Simulation summary

crystal; space group; functional; result
Ba4CoS5; P21/m, No. 11; HSE06; calculated bandgap 2.04 eV
FPb2Sb; R-3m, No. 166; HSE06 with spin-orbit coupling; "SOC-induced band gap narrowing (HSE06) 0.00 eV; Eg (HSE06, no SOC) 0.00 eV"
CaHf2MnSe6; I41/amd, No. 141; r2SCAN; cell volume per atom 26.6 Å^3/atom
MgTe(10-12); P-3m1, No. 164; r²SCAN+rVV10; surface energy per unit area 0.14 J/m^2
O5SnSr4; P1, No. 1; r2SCAN; "mass per unit volume 5.32 g cm⁻³; formation energy ΔEcp relative to the most competing phases 91 meV per atom; E_coh 5.08 eV/atom"
Ba2InLiO4; I-4, No. 82; r²SCANh; net spin moment 0.00 μ_B/atom
TbSb2; P4/nmm; r²SCAN+rVV10; cell volume per atom 27.3 Å^3/atom
CaYMnZrO6; Cc; HSE06; calculated minimum direct energy gap 2.52 eV
Ga3MoO6; Ia-3, No. 206; r2SCAN; "shear modulus μ 75 GPa; Young modulus 201 GPa"
Cs2KO6Os; Fmm2, No. 42; HSE06; calculated minimum direct energy gap 2.77 eV
Mn2TaO6; P42nm; r2SCAN; "mass per unit volume 6.86 g cm⁻³; formation energy ΔEcp relative to the most competing phases 17 meV per atom; E_coh 5.93 eV/atom"
HfNi4As4; P4/m; r²SCAN+rVV10; cell volume per atom 14.7 Å^3/atom
MgSb2Sn; R3m, No. 160; r²SCAN+rVV10; cell volume per atom 34.3 Å^3/atom
CuLu3O5; P21/m, No. 11; r2SCAN; cell volume per atom 14.3 Å^3/atom
AlH2Mn8ScTi6; P4/mmm, No. 123; r2SCAN; calculated bandgap 0.00 eV
Zn6Mn2As2Te5; P42/nmc; r²SCAN+rVV10; incompressibility 56 GPa
Cu2GaBS4; I-42m; r²SCAN+rVV10; cell volume per atom 16.1 Å^3/atom
O4PdW; Cmmm, No. 65; r²SCANh; calculated bandgap 0.77 eV
La2Mg2Te5; R-3m, No. 166; r²SCAN+rVV10; "mass per unit volume 4.85 g cm⁻³; formation energy ΔEcp relative to the most competing phases 119 meV per atom; E_coh 4.12 eV/atom"
Cs2Ge4Mg; Imm2, No. 44; HSE06; calculated bandgap 1.74 eV
AlAsNiSe; R-3m, No. 166; r²SCAN+rVV10; calculated bandgap 0.00 eV
Sc4MoN4; Cmcm; r2SCAN; cell volume per atom 12.0 Å^3/atom
BCN; P2/m; r2SCAN; calculated bandgap 3.51 eV
Ba2O6SeSr; Fm-3m, No. 225; r2SCAN; "mass per unit volume 6.07 g cm⁻³; formation energy ΔEcp relative to the most competing phases -46 meV per atom; E_coh 4.86 eV/atom"